crystal	space group	theory	specific heat cv at 298 K [J g⁻¹ K⁻¹]
Ca4O3F2	C2/m	DFT (r2SCAN)	0.773
rubidium permanganate	Pnma	DFT (r2SCAN)	0.543
BaSeF	C2/m	r2SCAN+rVV10	0.302
iridium(III) fluoride	Fd-3m	DFT (r2SCAN)	0.318
YIn(PO4)2	I-4m2	DFT (r2SCAN)	0.504
La3Si2O8F	C2/c	DFT (r2SCAN)	0.413
Na2BaSi2O6	P2_1	DFT (r2SCAN)	0.589
bismuth tribromide	C2/m	r2SCAN+rVV10	0.218
tetragonal magnesium manganese(III) oxide	-	r2SCAN+U	0.654
gallium orthovanadate	Cmcm	DFT (r2SCAN)	0.579
CaNiPt3O8	R-3m	r2SCAN+U	0.293
Mg2CdO3	Cc	DFT (r2SCAN)	0.548
RbNdTe2	R-3m	r2SCAN+rVV10	0.202
tetragonal spinel lithium zinc niobate	-	DFT (r2SCAN)	0.580
Cu3TaTe3Se	R3m	r2SCAN+rVV10	0.229
MnV4O12	C2	r2SCAN+U	0.668